Calculated properties

Task: estimate the r2SCAN result for tetragonal La$_{2}$PdGa$_{3}$Al$_{4}$ [P$\bar{4}$m2, tetragonal].
Answer: lanthanum 5d occupation number per atom 2.2, DOS-weighted average of E − E$_{F}$ over occupied La 5d states -2.36 eV, lanthanum 4f occupation number per atom 0.2, DOS-weighted average of E − E$_{F}$ over occupied La 4f states -1.75 eV, palladium 4d occupation number per atom 9.3 and DOS-weighted average of E − E$_{F}$ over occupied Pd 4d states -3.53 eV